| compound | symmetry | theory | result |
|---|---|---|---|
| Sn2GeSe3 | Immm, No. 71 | r2SCAN+rVV10 | elastic modulus c11 106 GPa; elastic modulus c12 10.0 GPa; elastic modulus c13 59.6 GPa; elastic modulus c22 153 GPa; elastic modulus c23 10.7 GPa; elastic modulus c33 105 GPa |
| La2GeMoO8 | I-4, No. 82 | r2SCAN meta-GGA | elastic modulus c16 -32.0 GPa |
| ZnCu4Pd | C2/m, No. 12 | r2SCAN meta-GGA | elastic modulus c44 88.7 GPa; elastic modulus c55 49.6 GPa; elastic modulus c66 76.3 GPa; elastic modulus c15 23.3 GPa; elastic modulus c25 5.7 GPa; elastic modulus c35 -33.0 GPa |
| Ir4Rh2Co3 | C2/m, No. 12 | r2SCAN meta-GGA | elastic modulus c44 185 GPa; elastic modulus c55 134 GPa; elastic modulus c66 125 GPa; elastic modulus c15 34.9 GPa; elastic modulus c25 24.7 GPa; elastic modulus c35 -65.4 GPa |
| AuPt2Sc3 | P4/mmm, No. 123 | r2SCAN meta-GGA | elastic modulus c11 182 GPa; elastic modulus c12 120 GPa; elastic modulus c13 112 GPa; elastic modulus c33 188 GPa; elastic modulus c44 51.4 GPa; elastic modulus c66 49.5 GPa |
| Al3HfSc4 | P4/mmm, No. 123 | r2SCAN meta-GGA | elastic modulus c11 127 GPa; elastic modulus c12 44.1 GPa; elastic modulus c13 75.3 GPa; elastic modulus c33 92.0 GPa; elastic modulus c44 94.2 GPa; elastic modulus c66 75.5 GPa |
| Ca2InGaO5 | Cmc21 | r2SCAN meta-GGA | elastic modulus c44 65.5 GPa; elastic modulus c55 57.0 GPa; elastic modulus c66 65.2 GPa |
| Sn2Zn2La3 | Immm, No. 71 | r2SCAN meta-GGA | elastic modulus c11 114 GPa; elastic modulus c12 32.5 GPa; elastic modulus c13 36.0 GPa; elastic modulus c22 87.3 GPa; elastic modulus c23 38.6 GPa; elastic modulus c33 110 GPa |
| C9H9BrCuN5 | P-1, No. 2 | r2SCAN+rVV10 | elastic modulus c45 -8.4 GPa; elastic modulus c46 4.3 GPa; elastic modulus c56 -5.1 GPa |
| La5SrN6 | C2/m, No. 12 | r2SCAN meta-GGA | elastic modulus c11 185 GPa; elastic modulus c12 83.0 GPa; elastic modulus c13 66.4 GPa; elastic modulus c22 192 GPa; elastic modulus c23 66.5 GPa; elastic modulus c33 208 GPa |
| V2IrPd | P4/mmm | r2SCAN meta-GGA | elastic modulus c11 417 GPa; elastic modulus c12 55.7 GPa; elastic modulus c13 152 GPa; elastic modulus c33 367 GPa; elastic modulus c44 128 GPa; elastic modulus c66 56.1 GPa |
| GaCoSc2 | Fm-3m, No. 225 | r2SCAN meta-GGA | elastic modulus c11 143 GPa; elastic modulus c12 67.2 GPa; elastic modulus c44 76.9 GPa |
| Ta4Ni2C | Fd-3m | r2SCAN meta-GGA | elastic modulus c11 391 GPa; elastic modulus c12 171 GPa; elastic modulus c44 118 GPa |
| TaLa2NaO6 | P21/c, No. 14 | r2SCAN meta-GGA | elastic modulus c46 -0.9 GPa |
| WNb4Ta3 | P4/mmm, No. 123 | r2SCAN meta-GGA | elastic modulus c11 264 GPa; elastic modulus c12 180 GPa; elastic modulus c13 160 GPa; elastic modulus c33 284 GPa; elastic modulus c44 41.2 GPa; elastic modulus c66 63.5 GPa |
| NaK2BP2 | C2/m, No. 12 | r2SCAN+rVV10 | elastic modulus c44 11.3 GPa; elastic modulus c55 15.7 GPa; elastic modulus c66 7.1 GPa; elastic modulus c15 0.1 GPa; elastic modulus c25 2.7 GPa; elastic modulus c35 -4.3 GPa |
| Mg2CrTaO6 | P21/m | r2SCAN+U | elastic modulus c46 2.3 GPa |
| Al14Ca13 | C2/m, No. 12 | r2SCAN meta-GGA | elastic modulus c44 35.7 GPa; elastic modulus c55 30.0 GPa; elastic modulus c66 30.4 GPa; elastic modulus c15 3.3 GPa; elastic modulus c25 3.6 GPa; elastic modulus c35 -1.6 GPa |
| HfAsTe | Immm, No. 71 | r2SCAN meta-GGA | elastic modulus c11 158 GPa; elastic modulus c12 30.0 GPa; elastic modulus c13 62.5 GPa; elastic modulus c22 159 GPa; elastic modulus c23 46.1 GPa; elastic modulus c33 176 GPa |
| SnSc2Se4 | C2/m, No. 12 | r2SCAN+rVV10 | elastic modulus c11 69.1 GPa; elastic modulus c12 35.6 GPa; elastic modulus c13 34.5 GPa; elastic modulus c22 96.0 GPa; elastic modulus c23 29.5 GPa; elastic modulus c33 92.7 GPa |
| Ga4Mg5Ge | P4/mmm, No. 123 | r2SCAN meta-GGA | elastic modulus c11 84.0 GPa; elastic modulus c12 30.5 GPa; elastic modulus c13 43.7 GPa; elastic modulus c33 98.7 GPa; elastic modulus c44 21.6 GPa; elastic modulus c66 29.0 GPa |
| Ca4Au5Si2 | P2/m | r2SCAN meta-GGA | elastic modulus c46 -3.7 GPa |
| InIrNbLi | F-43m, No. 216 | r2SCAN meta-GGA | elastic modulus c11 234 GPa; elastic modulus c12 134 GPa; elastic modulus c44 101 GPa |
| CrNi5P | P4/mmm | r2SCAN meta-GGA | elastic modulus c11 279 GPa; elastic modulus c12 179 GPa; elastic modulus c13 147 GPa; elastic modulus c33 291 GPa; elastic modulus c44 98.4 GPa; elastic modulus c66 108 GPa |